According to optB88-vdW, SrPdTe(110) [#109] (film thickness 9.4 Å) (remark: doubtful: it includes the strain energy of another functional's geometry) has a surface energy per unit area of 0.63 J m⁻².
According to r2SCAN, Ta₅Rh₄Pt(101) [#123] (film thickness 11.2 Å) has a surface energy per unit area of 2.74 J m⁻².
According to PBEsol, Rh₅CuAl₆(001) [#71] (film thickness 12.8 Å) has a surface energy per unit area of 1.79 J m⁻².
According to r2SCAN, YHfNi₂Al₄(010) [#38] (film thickness 8.1 Å) has a surface energy per unit area of 1.91 J m⁻².